According to PET-OMat-S (machine-learned potential), a neutral palladium monovacancy (V_Pd) in tetragonal Ti₂Pt₂Pd (#127) (30-atom supercell, referenced to the pure elements) has a defect formation energy of 1.92 eV.
At the DFT-PBEsol level, oxygen-site hydrogen (H_O) (6-fold site) in tetragonal strontium hafnate (#140) (1 of 18 replaced) shows a substitution energy of 6.20 eV.
At the DFT (r2SCAN) level, Hf substituting for V in Ti5VC3 (Cmmm) (1 in 4) shows a lattice constant a of 7.104 Å, a lattice constant b of 21.11 Å, a lattice constant c of 3.116 Å, a mean distance from the doped site to its 3 nearest neighbours of 2.195 Å and a change in volume per atom of 1.857 %.
At the optB88-vdW level, tetragonal TiTaSi (#139) shows a computed band gap of 0.00 eV.